Simulation summary

r2SCAN on HSE06 geometries predicts that the P_{Si}-C_{i} complex in 4H-SiC (4H polytype, charge +1, spin 1, on the hexagonal site of Si, about Cs symmetry, nucleus: C with 1 P at 1.82 Å and 3 Si at 1.92 to 1.94 Å, 3.3 Å from the atom with the most spin, mean of 2 alike) (remark: in a test radical the isotropic part was over 25% off the all-electron value) has an isotropic HFCC for ¹³C of 16.9 MHz and a dipolar part of the ¹³C hyperfine interaction, (A∥ − A_iso)/2 of 1.81 MHz. PBEsol on HSE06 geometries predicts that the B_{C}-V_{C} complex in cubic diamond (C) (charge 0, spin 1/2, about Cs symmetry, nucleus: C with 4 C at 1.53 to 1.55 Å, 2.43 Å from the atom with the most spin, mean of 2 alike) (remark: may be spin-contaminated) has an isotropic HFCC for ¹³C of 21.2 MHz, a dipolar part of the ¹³C hyperfine interaction, (A∥ − A_iso)/2 of 3.66 MHz and a ∫(ρ↑ − ρ↓) dV over the atom's Voronoi cell of 0.028 electrons. r2SCAN on HSE06 geometries predicts that the C_{O}-V_{O} complex in HfZrO4 in No. 7 (polar orthorhombic phase, Hf and Zr in alternate (001) planes, charge -1, spin 1/2, on the O site with 1 Hf and 2 Zr at a mean 2.11 Å and the O site with 2 Hf and 2 Zr at a mean 2.19 Å, about C1 symmetry, nucleus: C with 2 Zr at 2.08 to 2.18 Å and 2 Hf at 2.12 to 2.15 Å, part of the defect, 4.43 Å from the atom with the most spin) (remark: this charge is never the stable one; in a test radical the isotropic part was over 25% off the all-electron value) has an isotropic HFCC for ¹³C of 11.7 MHz and a dipolar part of the ¹³C hyperfine interaction, (A∥ − A_iso)/2 of 5.01 MHz. HSE06 predicts that the C_{O}-N_{O} complex in corundum (Al2O3) (charge 0, spin 1/2, about C1 symmetry, nucleus: C with 1 N at 1.54 Å and 3 Al at 1.94 to 2.04 Å, part of the defect and with the most spin) has an isotropic HFCC for ¹³C of 49.4 MHz, a dipolar part of the ¹³C hyperfine interaction, (A∥ − A_iso)/2 of 61.4 MHz, a ∫(ρ↑ − ρ↓) dV over the atom's Voronoi cell of 0.624 electrons, a local s-channel spin population (PAW-sphere projection) of 0.018 electrons and a p-orbital spin population in the atom's PAW sphere of 0.333 electrons. HSE06 gives the C_{O}-V_{O} complex in monoclinic ZrO2 (charge +1, spin 1/2, on the O site with 4 Zr at a mean 2.21 Å and the O site with 3 Zr at a mean 2.09 Å, about C1 symmetry, nucleus: C with 4 Zr at 2.14 to 2.39 Å, part of the defect and with the most spin) (remark: this charge is never the stable one) an isotropic HFCC for ¹³C of 28.0 MHz, a dipolar part of the ¹³C hyperfine interaction, (A∥ − A_iso)/2 of 57.5 MHz, a ∫(ρ↑ − ρ↓) dV over the atom's Voronoi cell of 0.692 electrons, a local s-channel spin population (PAW-sphere projection) of 0.016 electrons and a p-orbital spin population in the atom's PAW sphere of 0.337 electrons.